compound	space group	case	functional	result	measured
Co4WTa	F-43m	(001)-layered antiferromagnetic order	PBE	volumetric mass density 13.43 g/cm^3; mean nearest-neighbour distance 2.491 angstrom	-
NbV5C3N3	P3m1	-	PBE	volumetric mass density 6.338 g/cm^3; mean nearest-neighbour distance 2.070 angstrom; unit cell dimension a 2.975 angstrom; length of lattice vector c 14.55 angstrom; avg. NN distance at the V site (6 neighbors) 2.088 angstrom	-
InAuPdZr	P4mm	-	PBE	volumetric mass density 10.73 g/cm^3; mean nearest-neighbour distance 2.901 angstrom; unit cell dimension a 3.492 angstrom; length of lattice vector c 6.465 angstrom; avg. NN distance at the Pd site (9 neighbors) 2.930 angstrom	-
NaBiSe2	R-3m	-	PBE	volumetric mass density 5.859 g/cm^3; mean nearest-neighbour distance 3.001 angstrom; unit cell dimension a 4.232 angstrom; length of lattice vector c 21.37 angstrom; avg. NN distance at the Na site (6 neighbors) 3.072 angstrom	NaBiSe2 (NaCl type, disordered cations, Fm-3m): density 6.4 g/cm³ (powder, pycnometer)
AgIr	Cmmm	-	PBEsol	volumetric mass density 16.23 g/cm^3; mean nearest-neighbour distance 2.703 angstrom; unit cell dimension a 2.724 angstrom; lattice parameter b 4.670 angstrom; length of lattice vector c 4.828 angstrom; avg. NN distance at the Ir site (10 neighbors) 2.735 angstrom	-
AlGaHg2S4	I-4	-	PBE	volumetric mass density 5.195 g/cm^3; mean nearest-neighbour distance 2.440 angstrom; unit cell dimension a 6.372 angstrom; length of lattice vector c 9.858 angstrom; avg. NN distance at the Hg site (4 neighbors) 2.883 angstrom	-
W2Se3Te	P-3m1	P-3m1 ordering, 24% unlike pairs	PBE+D3(BJ)	volumetric mass density 9.695 g/cm^3; mean nearest-neighbour distance 2.571 angstrom; unit cell dimension a 3.333 angstrom; length of lattice vector c 26.07 angstrom	-
YPS4 (yttrium thiophosphate)	I-4	-	PBE	volumetric mass density 2.797 g/cm^3; mean nearest-neighbour distance 2.175 angstrom; unit cell dimension a 6.312 angstrom; length of lattice vector c 7.395 angstrom; avg. NN distance at the Y site (4 neighbors) 2.726 angstrom	-
Ba2SbVO6	Amm2	-	PBE	volumetric mass density 3.687 g/cm^3; mean nearest-neighbour distance 1.962 angstrom; unit cell dimension a 7.830 angstrom; lattice parameter b 6.161 angstrom; length of lattice vector c 10.14 angstrom; avg. NN distance at the Ba site (5 neighbors) 2.636 angstrom	-
InBi (indium bismuthide)	P63mc	-	PBE	volumetric mass density 6.712 g/cm^3; mean nearest-neighbour distance 2.960 angstrom; unit cell dimension a 4.831 angstrom; length of lattice vector c 7.926 angstrom; avg. NN distance at the Bi site (4 neighbors) 2.963 angstrom	-
Ga4Tl4SSe7	P3m1	-	r2SCAN+D3(BJ)	volumetric mass density 6.419 g/cm^3; mean nearest-neighbour distance 2.566 angstrom; unit cell dimension a 3.900 angstrom; length of lattice vector c 33.02 angstrom; avg. NN distance at the Tl site (4 neighbors) 2.709 angstrom	-
GeSi4C5	P3m1	-	PBEsol	volumetric mass density 3.820 g/cm^3; mean nearest-neighbour distance 1.894 angstrom; unit cell dimension a 3.109 angstrom; length of lattice vector c 12.72 angstrom; avg. NN distance at the Ge site (4 neighbors) 1.943 angstrom	-
Cu2Fe	Fm-3m	-	PBE	volumetric mass density 6.932 g/cm^3; mean nearest-neighbour distance 2.423 angstrom; unit cell dimension a 5.597 angstrom; avg. NN distance at the Fe site (8 neighbors) 2.423 angstrom	-
FeMnSb2O6	Cm	-	PBE	volumetric mass density 5.506 g/cm^3; mean nearest-neighbour distance 1.955 angstrom; unit cell dimension a 5.755 angstrom; lattice parameter b 5.633 angstrom; length of lattice vector c 8.392 angstrom; interaxial angle β in the conventional cell 93.32 degrees	-
TiHfO4	Cmmm	-	PBEsol	volumetric mass density 7.087 g/cm^3; mean nearest-neighbour distance 1.982 angstrom; unit cell dimension a 6.616 angstrom; lattice parameter b 6.665 angstrom; length of lattice vector c 3.086 angstrom; avg. NN distance at the Hf site (6 neighbors) 2.062 angstrom	TiHfO4 (Pbcn): density 7.21 g/cm³
Pb3C2Ge	I-4m2	-	PBE	volumetric mass density 8.374 g/cm^3; mean nearest-neighbour distance 2.435 angstrom; unit cell dimension a 3.942 angstrom; length of lattice vector c 18.33 angstrom; first-shell ⟨d⟩ at the Pb site 2.371 angstrom	-